When YMg5Cu2 (Immm) is calculated with r²SCAN, the imaginary dielectric function ε_2 (interband only) at 3 eV is 8.1 and the imaginary dielectric function ε_2 (interband only) at 5 eV is 2.3.
We ran r²SCAN+U on Mg(VO)2(PO4)2 (C2/m) and found that its m*_h,b is 3.3 m_e and its effective hole mass along a direction tilted 19° from the normal to the a–b plane is 36 m_e.